{"compound": "orthorhombic Cs₆Fr₂Te₃Se", "space_group": "Fmm2, orthorhombic", "method": "DFT-r2SCAN", "formation energy [eV/atom]": -1.2}
{"compound": "orthorhombic Rh₅WMo₂", "space_group": "Amm2, orthorhombic", "method": "r²SCAN+SOC", "formation energy [eV/atom]": -0.2}
{"compound": "brownmillerite Sr2In2O5", "space_group": "Ima2", "system": "-0.8% uniaxial strain along [100]", "method": "DFT-r2SCAN", "lowest ω_opt(Γ) (< 0 if imaginary) [cm⁻¹]": 82.14, "mean high-frequency relative permittivity": 3.859, "n_avg (long-wavelength limit, mean over directions)": 1.964}
{"compound": "cubic CsPN₂", "space_group": "Fd-3m, cubic", "method": "DFT-r2SCAN", "lowest ω_opt(Γ) (< 0 if imaginary) [cm⁻¹]": 150.5}